When sphalerite-type cadmium(II) selenide ((001) in-plane biaxial strain of +2%) is calculated with DFT (PBEsol), the volumetric mass density is 5.576 g/cm³, the mean nearest-neighbor separation is 2.647 Å, the minimum first-shell coordination distance d<sub>min</sub> of Se is 2.647 Å, the maximum first-shell bond length around selenium is 2.647 Å and the lattice strain perpendicular to the (001) planes is -2.952 %. In the lab, unstrained CdSe (sphalerite, F-43m) shows a density of 5.674 g/cm³.

When Bi<sub>4</sub>NI in P3m1 is calculated with DFT-LDA, the mean density of states in a window of roughly ±0.4 eV centred on E<sub>F</sub> is 0.342 states/eV per atom.

When Sn<sub>8</sub>STe<sub>7</sub> in Pmmm is calculated with PET-OMAD-S (machine-learned potential), the incompressibility is 50 GPa.

We ran r2SCAN meta-GGA on BaCdOSe in Pm (on the lattice of BaHgOSe) and found that its average electron effective mass is 0.32 m₀.